DFT results

crystal, symmetry, system, method, compression modulus [GPa], experimental value
trigonal Mg2SnS2Te, "P3m1, No. 156", -, PET-MAD-S 1.6 (machine-learned potential), 54, -
monoclinic Ti4Ge2SnPb, "P2/m, No. 10", -, MACE-MPA-0 (machine-learned potential), 85, -
tetragonal MnPd2Pt9, "P4/mmm, No. 123", lattice fixed to that of MnCo2Pt9, PBEsol, 314, -
tetragonal Cs2Rb2Mg4Sb3As, "I4mm, No. 107", -, PBEsol, 20, -
SrPt4Bi6, C2/c, -, MACE-MPA-0 (machine-learned potential), 69, -
orthorhombic Fe7Pt, "Pmmm, No. 47", -, EAM (force field), 200, -
MoS2, R-3m, -, r²SCAN+D3(BJ), 49, MoS2 (P63/mmc): bulk modulus = 53.4 GPa
Ba3GaO4F, I4/mcm, -, SevenNet-l3i5 (machine-learned potential), 74, -
Hf4InC2Bi, P-6m2, -, MACE-MPA-0 (machine-learned potential), 137, -
orthorhombic Li2MnAlO4, "Pmn21, No. 31", -, PET-OMat-S (machine-learned potential), 81, -
Zn2HgS2Te, Imm2, -, Stillinger-Weber (force field), 78, -
SrGeH6, Fm-3m, -, SevenNet-0 (machine-learned potential), 16, -
rhombohedral Co2PtAl4, "R-3m, No. 166", ordered R-3m structure with 50% unlike-atom pairs, PET-OMat-S (machine-learned potential), 151, -
orthorhombic MgZn4S3Se2, "Imm2, No. 44", -, PET-OMat-S (machine-learned potential), 60, -
V5WRu4, P4/mmm, -, MACE-MPA-0 (machine-learned potential), 239, -
Ta7Pd, Pm-3, -, PBEsol, 216, -
trigonal Ga6Al2Se5S3, "P3m1, No. 156", -, PET-MAD-S 1.6+D3(BJ) (machine-learned potential), 36, -
cubic LiMgPtBi, "F-43m, No. 216", -, r²SCAN, 83, -
cubic Sc3Al, "Pm-3m, No. 221", lattice fixed to that of Sc3Sn, vdW-DF2, 46, -
rhombohedral SbRhF6, "R-3, No. 148", -, SevenNet-l3i5 (machine-learned potential), 21, -
CoAlPb, Pnma, -, PET-OMat-S (machine-learned potential), 84, -
cubic Er3PbB, "Pm-3m, No. 221", -, PET-OMat-S (machine-learned potential), 65, -
rhombohedral CdInAsTe, "R3m, No. 160", -, LDA, 55, -
Ag9Li, Pmmm, -, HSE06, 76, -